{"formula": "4H-SiC", "sg": "P63mc", "case": "Sb migration by the interstitial mechanism, path: the lowest for long-range travel within one plane, charge +3", "xc": "HSE", "remark": "a rival form or path lies close; not checked against measurements", "migration volume (positive if pressure raises the barrier) [Å³]": 1.8, "slope of the migration barrier with tensile biaxial strain in the (001) plane [meV/%]": -110, "slope of the migration barrier with tensile strain under uniaxial stress along [100] (minimum over orientations) [meV/%]": -94, "slope of the migration barrier with tensile strain under uniaxial stress along [100] (maximum over orientations) [meV/%]": 58}
{"formula": "fcc iridium", "case": "vacancy-mediated Ti diffusion on the Ir sublattice, path: the lowest for long-range travel", "xc": "r²SCAN", "remark": "a rival form or path lies close; the same calculation in PBEsol missed its lab check", "migration volume (positive if pressure raises the barrier) [Å³]": 3.5, "slope of the migration barrier with tensile biaxial strain in the (111) plane (minimum over orientations) [meV/%]": -162, "slope of the migration barrier with tensile biaxial strain in the (111) plane (maximum over orientations) [meV/%]": -85, "slope of the migration barrier with tensile strain under uniaxial stress along [100] (minimum over orientations) [meV/%]": -188, "slope of the migration barrier with tensile strain under uniaxial stress along [100] (maximum over orientations) [meV/%]": 59}
{"formula": "HfZrO4", "sg": "Pc", "case": "Mn migration by the interstitial mechanism, an ordered alloy, path: the lowest for long-range travel along one line, charge +3", "xc": "GGA-PBEsol", "remark": "a rival form or path lies close; not checked against measurements", "migration volume (positive if pressure raises the barrier) [Å³]": 6.1}
{"formula": "IGZO", "sg": "P2/m", "case": "B_i diffusion, with its cations ordered, path: the lowest for long-range travel along one line, charge +3", "xc": "r²SCAN", "remark": "a rival form or path lies close; not checked against measurements", "migration volume (positive if pressure raises the barrier) [Å³]": 2.4, "slope of the migration barrier with tensile biaxial strain in the (001) plane [meV/%]": -20, "slope of the migration barrier with tensile strain under uniaxial stress along [100] [meV/%]": -27}
{"formula": "alpha-quartz silica", "sg": "P3221", "case": "S_i diffusion, path: the lowest for long-range travel along one line, charge -2", "xc": "GGA-PBEsol", "remark": "a rival form or path lies close; not checked against measurements", "migration volume (positive if pressure raises the barrier) [Å³]": -2.5, "slope of the migration barrier with tensile biaxial strain in the (001) plane [meV/%]": 21, "slope of the migration barrier with tensile strain under uniaxial stress along [100] (minimum over orientations) [meV/%]": -19, "slope of the migration barrier with tensile strain under uniaxial stress along [100] (maximum over orientations) [meV/%]": 29}
{"formula": "hafnon (hafnium silicate)", "case": "N_i diffusion, path: the lowest for long-range travel along one line, charge -3", "xc": "GGA-PBEsol", "remark": "a rival form or path lies close; not checked against measurements", "migration volume (positive if pressure raises the barrier) [Å³]": -4.9, "slope of the migration barrier with tensile biaxial strain in the (001) plane [meV/%]": 144, "slope of the migration barrier with tensile strain under uniaxial stress along [100] (minimum over orientations) [meV/%]": 67, "slope of the migration barrier with tensile strain under uniaxial stress along [100] (maximum over orientations) [meV/%]": 69}
{"formula": "carbon", "sg": "Fd-3m", "case": "vacancy-mediated Ge diffusion on the C sublattice, path: the lowest for long-range travel, charge -2", "xc": "HSE", "remark": "the same calculation in r2SCAN missed its lab check", "migration volume (positive if pressure raises the barrier) [Å³]": 5.2, "slope of the migration barrier with tensile biaxial strain in the (001) plane (minimum over orientations) [meV/%]": -459, "slope of the migration barrier with tensile biaxial strain in the (001) plane (maximum over orientations) [meV/%]": 115, "slope of the migration barrier with tensile strain under uniaxial stress along [110] (minimum over orientations) [meV/%]": -227, "slope of the migration barrier with tensile strain under uniaxial stress along [110] (maximum over orientations) [meV/%]": 305}
{"formula": "rhombohedral LAO", "sg": "R-3c", "case": "H_i diffusion, path: the lowest for long-range travel, charge +1", "xc": "GGA-PBEsol", "remark": "rough, as the host's stress is far from linear; a rival form or path lies close; an unconfirmed saddle; not checked against measurements", "migration volume (positive if pressure raises the barrier) [Å³]": 0.7, "slope of the migration barrier with tensile biaxial strain in the (001) plane [meV/%]": -1, "slope of the migration barrier with tensile strain under uniaxial stress along [100] (minimum over orientations) [meV/%]": -102, "slope of the migration barrier with tensile strain under uniaxial stress along [100] (maximum over orientations) [meV/%]": 61}
{"formula": "beta-Ga2O3", "sg": "C2/m", "case": "B migration by the vacancy mechanism, path: the lowest for long-range travel along one line, on Ga's site, paired with a vacancy of Ga, charge -3", "xc": "r²SCAN", "remark": "a rival form or path lies close; not checked against measurements", "migration volume (positive if pressure raises the barrier) [Å³]": -0.8, "slope of the migration barrier with tensile biaxial strain in the (001) plane [meV/%]": -6, "slope of the migration barrier with tensile strain under uniaxial stress along [100] [meV/%]": -4}
{"formula": "2H-aluminum nitride", "case": "vacancy-mediated As diffusion on the N sublattice, path: the lowest for long-range travel within one plane, charge +1", "xc": "r²SCAN", "remark": "a rival form or path lies close; not checked against measurements", "migration volume (positive if pressure raises the barrier) [Å³]": 4.9, "slope of the migration barrier with tensile biaxial strain in the (001) plane [meV/%]": -17, "slope of the migration barrier with tensile strain under uniaxial stress along [100] (minimum over orientations) [meV/%]": -48, "slope of the migration barrier with tensile strain under uniaxial stress along [100] (maximum over orientations) [meV/%]": 59}
{"formula": "orthorhombic nickel monosilicide", "sg": "Pnma", "case": "vacancy-mediated P diffusion on the Si sublattice, path: the lowest for long-range travel", "xc": "GGA-PBEsol", "remark": "a rival form or path lies close; not checked against measurements", "migration volume (positive if pressure raises the barrier) [Å³]": 5.3, "slope of the migration barrier with tensile biaxial strain in the (001) plane [meV/%]": -80, "slope of the migration barrier with tensile strain under uniaxial stress along [100] [meV/%]": -57}
{"formula": "zinc-blende SiGe", "case": "B_i diffusion, an ordered alloy, path: the lowest for long-range travel, charge +1", "xc": "HSE", "remark": "a rival form or path lies close; not checked against measurements", "migration volume (positive if pressure raises the barrier) [Å³]": -5.0, "slope of the migration barrier with tensile biaxial strain in the (001) plane (minimum over orientations) [meV/%]": -4, "slope of the migration barrier with tensile biaxial strain in the (001) plane (maximum over orientations) [meV/%]": 110, "slope of the migration barrier with tensile strain under uniaxial stress along [110] (minimum over orientations) [meV/%]": -72, "slope of the migration barrier with tensile strain under uniaxial stress along [110] (maximum over orientations) [meV/%]": 83}
{"formula": "ferroelectric orthorhombic hafnia", "case": "Au_i diffusion, path: the lowest for long-range travel along one line, charge +3", "xc": "HSE", "remark": "a rival form or path lies close; not checked against measurements", "migration volume (positive if pressure raises the barrier) [Å³]": 0.3, "slope of the migration barrier with tensile biaxial strain in the (001) plane [meV/%]": 87, "slope of the migration barrier with tensile strain under uniaxial stress along [100] [meV/%]": 61}
{"formula": "cubic yttria", "sg": "Ia-3", "case": "vacancy-mediated N diffusion on the O sublattice, path: the lowest for long-range travel, charge +1", "xc": "GGA-PBEsol", "remark": "a rival form or path lies close; not checked against measurements", "migration volume (positive if pressure raises the barrier) [Å³]": 4.5, "slope of the migration barrier with tensile biaxial strain in the (001) plane (minimum over orientations) [meV/%]": -135, "slope of the migration barrier with tensile biaxial strain in the (001) plane (maximum over orientations) [meV/%]": 9, "slope of the migration barrier with tensile strain under uniaxial stress along [110] (minimum over orientations) [meV/%]": -81, "slope of the migration barrier with tensile strain under uniaxial stress along [110] (maximum over orientations) [meV/%]": 11}
{"formula": "CuAu-I ordered InGaAs2", "sg": "P-4m2", "case": "Ni migration by the interstitial mechanism, an ordered alloy, path: the lowest for long-range travel, charge 0", "xc": "GGA-PBEsol", "remark": "a rival form or path lies close; not checked against measurements", "migration volume (positive if pressure raises the barrier) [Å³]": -1.9, "slope of the migration barrier with tensile biaxial strain in the (001) plane [meV/%]": 13, "slope of the migration barrier with tensile strain under uniaxial stress along [100] of the tetragonal cell (minimum over orientations) [meV/%]": -3, "slope of the migration barrier with tensile strain under uniaxial stress along [100] of the tetragonal cell (maximum over orientations) [meV/%]": 15}
{"formula": "hcp ruthenium", "sg": "P63/mmc", "case": "vacancy-mediated Ge diffusion on the Ru sublattice, path: the lowest for long-range travel", "xc": "RPBE", "remark": "a rival form or path lies close; the same calculation in PBEsol missed its lab check", "migration volume (positive if pressure raises the barrier) [Å³]": 2.3, "slope of the migration barrier with tensile biaxial strain in the (001) plane [meV/%]": -80, "slope of the migration barrier with tensile strain under uniaxial stress along [100] (minimum over orientations) [meV/%]": -67, "slope of the migration barrier with tensile strain under uniaxial stress along [100] (maximum over orientations) [meV/%]": 45}
{"formula": "fcc copper", "case": "He_i diffusion, path: the lowest for long-range travel", "xc": "RPBE", "remark": "the same calculation in PBEsol missed its lab check", "migration volume (positive if pressure raises the barrier) [Å³]": -0.2, "slope of the migration barrier with tensile biaxial strain in the (111) plane (minimum over orientations) [meV/%]": -28, "slope of the migration barrier with tensile biaxial strain in the (111) plane (maximum over orientations) [meV/%]": 12, "slope of the migration barrier with tensile strain under uniaxial stress along [100] [meV/%]": 0}
{"formula": "diamond cubic silicon", "case": "Hf_i diffusion, path: the lowest for long-range travel, charge 0", "xc": "HSE", "remark": "a change of spin could lower the barrier; the same calculation in r2SCAN missed its lab check", "migration volume (positive if pressure raises the barrier) [Å³]": 11.0, "slope of the migration barrier with tensile biaxial strain in the (001) plane (minimum over orientations) [meV/%]": -100, "slope of the migration barrier with tensile biaxial strain in the (001) plane (maximum over orientations) [meV/%]": -55, "slope of the migration barrier with tensile strain under uniaxial stress along [110] (minimum over orientations) [meV/%]": -120, "slope of the migration barrier with tensile strain under uniaxial stress along [110] (maximum over orientations) [meV/%]": 27}
{"formula": "zinc-blende indium phosphide", "case": "Cl_i diffusion, path: the lowest for long-range travel, charge +1", "xc": "r²SCAN", "remark": "this method missed its lab check", "migration volume (positive if pressure raises the barrier) [Å³]": 3.2, "slope of the migration barrier with tensile biaxial strain in the (001) plane (minimum over orientations) [meV/%]": -34, "slope of the migration barrier with tensile biaxial strain in the (001) plane (maximum over orientations) [meV/%]": 30, "slope of the migration barrier with tensile strain under uniaxial stress along [110] (minimum over orientations) [meV/%]": -17, "slope of the migration barrier with tensile strain under uniaxial stress along [110] (maximum over orientations) [meV/%]": 38}
{"formula": "W", "sg": "Im-3m", "case": "Ag migration by the vacancy mechanism, path: the lowest for long-range travel, on W's site, paired with a vacancy of W", "xc": "RPBE", "remark": "the same calculation in PBEsol missed its lab check", "migration volume (positive if pressure raises the barrier) [Å³]": 1.0, "slope of the migration barrier with tensile biaxial strain in the (110) plane (minimum over orientations) [meV/%]": -93, "slope of the migration barrier with tensile biaxial strain in the (110) plane (maximum over orientations) [meV/%]": 49, "slope of the migration barrier with tensile strain under uniaxial stress along [100] (minimum over orientations) [meV/%]": -9, "slope of the migration barrier with tensile strain under uniaxial stress along [100] (maximum over orientations) [meV/%]": -7}
{"formula": "sinoite (disilicon dinitride oxide)", "case": "H_i diffusion, path: the lowest for long-range travel along one line, charge +1", "xc": "HSE", "remark": "a rival form or path lies close; not checked against measurements", "migration volume (positive if pressure raises the barrier) [Å³]": 3.6, "slope of the migration barrier with tensile biaxial strain in the (001) plane [meV/%]": -39, "slope of the migration barrier with tensile strain under uniaxial stress along [100] [meV/%]": 21}
{"formula": "fcc silver", "case": "vacancy-mediated Ru diffusion on the Ag sublattice, path: the lowest for long-range travel", "xc": "GGA-PBEsol", "remark": "a rival form or path lies close; this method missed its lab check", "migration volume (positive if pressure raises the barrier) [Å³]": 3.6, "slope of the migration barrier with tensile biaxial strain in the (111) plane (minimum over orientations) [meV/%]": -32, "slope of the migration barrier with tensile biaxial strain in the (111) plane (maximum over orientations) [meV/%]": -27, "slope of the migration barrier with tensile strain under uniaxial stress along [100] (minimum over orientations) [meV/%]": -78, "slope of the migration barrier with tensile strain under uniaxial stress along [100] (maximum over orientations) [meV/%]": 33}
{"formula": "zincite (zinc oxide)", "case": "vacancy-mediated In diffusion on the Zn sublattice, path: the lowest for long-range travel within one plane, charge -1", "xc": "HSE", "remark": "a rival form or path lies close; not checked against measurements", "migration volume (positive if pressure raises the barrier) [Å³]": 2.1, "slope of the migration barrier with tensile biaxial strain in the (001) plane [meV/%]": 14, "slope of the migration barrier with tensile strain under uniaxial stress along [100] (minimum over orientations) [meV/%]": 0, "slope of the migration barrier with tensile strain under uniaxial stress along [100] (maximum over orientations) [meV/%]": 8}
{"formula": "zinc-blende gallium arsenide", "sg": "F-43m", "case": "Sn_i diffusion, path: the lowest for long-range travel, charge +2", "xc": "r²SCAN", "remark": "a rival form or path lies close; this method missed its lab check", "migration volume (positive if pressure raises the barrier) [Å³]": -0.8, "slope of the migration barrier with tensile biaxial strain in the (001) plane (minimum over orientations) [meV/%]": -16, "slope of the migration barrier with tensile biaxial strain in the (001) plane (maximum over orientations) [meV/%]": 45, "slope of the migration barrier with tensile strain under uniaxial stress along [110] (minimum over orientations) [meV/%]": -15, "slope of the migration barrier with tensile strain under uniaxial stress along [110] (maximum over orientations) [meV/%]": 37}